First-principles data

PW91 run on Ca2Mg2OF6 (Pmmn, No. 59), +2% biaxial strain in the (001) plane finished: electron effective mass m* = 0.51 m₀
PBE run on calcite (CaCO3) finished: electron effective mass m* = 1.82 m₀
rVV10 run on ScGaO3 (Cm, No. 8), -2.4% biaxial strain in the (010) plane finished: electron effective mass m* = 0.41 m₀
revPBE+D3(BJ) run on GaAl3N4 (P3m1, No. 156) finished: electron effective mass m* = 0.28 m₀
GFN1-xTB (tight binding) run on TiO2 (P42/nmc, No. 137), at 4 GPa (remark: doubtful: it relaxed to a cell whose proportions differ from the given one's by over 8%) finished: electron effective mass m* = 2.78 m₀; vs measured: TiO2 (anatase, I41/amd) at ambient pressure: electron mass 1 m_e (smallest effective mass, slightly oxygen-deficient)
LDA run on InAlMgO4 (R3m) finished: electron effective mass m* = 0.30 m₀
r²SCAN run on Ga4PAs3 (Cm, No. 8) finished: electron effective mass m* = 0.14 m₀; vs measured: GaP0.25As0.75 (alloy, F-43m): electron mass 0.15 m_e (5.7e+18 carriers per cm³, 300 K, n-type, reflectivity and Faraday rotation)
LDA run on Al2GaAs3 (I-4m2, No. 119), +2% biaxial strain in the (110) plane (remark: doubtful) finished: electron effective mass m* = 0.08 m₀
r²SCAN run on Sc2GaAlO6 (P-6m2, No. 187), -1.2% biaxial strain in the (0001) plane finished: electron effective mass m* = 0.59 m₀
PBE run on W4S7Se (Pm, No. 6) (remark: doubtful) finished: electron effective mass m* = 0.62 m₀
PBE run on ZnHfO3 (Cm, No. 8) finished: electron effective mass m* = 0.38 m₀
PBEsol run on Al5P4As (Imm2, No. 44), -1% uniaxial strain along [100] (remark: doubtful) finished: electron effective mass m* = 0.32 m₀
r²SCAN run on MgCdZn2S4 (P3m1, No. 156) finished: electron effective mass m* = 0.21 m₀
r2SCAN+rVV10 run on SnHfO4 (P-421m, No. 113) finished: electron effective mass m* = 0.42 m₀
PBEsol run on GeSn2N4 (P21/m, No. 11), +3% uniaxial strain along [001], other dimensions held (remark: doubtful: the gap is so narrow that the bands may be inverted) finished: electron effective mass m* = 0.10 m₀
RPBE run on Li8Te3O (Pm-3m, No. 221) finished: electron effective mass m* = 0.38 m₀
r²SCAN run on Li7TaAs4 (C2/c, No. 15) finished: electron effective mass m* = 0.71 m₀
LDA run on Al2PSb (P3m1, No. 156), -1.5% uniaxial strain along [11-20] (remark: doubtful: the gap is so narrow that the bands may be inverted) finished: electron effective mass m* = 0.17 m₀
revPBE+SOC run on Sb2Se2Te, ultrathin sheet, +0.75% biaxial strain in its plane finished: electron effective mass m* = 0.11 m₀
LDA run on Ba2LaSbO6 (R-3) finished: electron effective mass m* = 0.65 m₀
LDA run on SnSi2C3 (I-4m2), -2.4% biaxial strain in the (001) plane finished: electron effective mass m* = 0.28 m₀
r2SCAN+D3(BJ) run on In6TeSe2S3 (Cm, No. 8), -3.6% uniaxial strain along [100] finished: electron effective mass m* = 0.14 m₀
r²SCAN run on Ag2ZnSnS4 (Pmn21) finished: electron effective mass m* = 0.15 m₀
PBEsol run on 3R-MoS2, -0.5% biaxial strain in the (0001) plane finished: electron effective mass m* = 0.58 m₀; vs measured: MoS2 (P63/mmc): electron mass 0.85 m_e (approximate, electron-doped surface layer, density of order 1e13 cm-2, ARPES)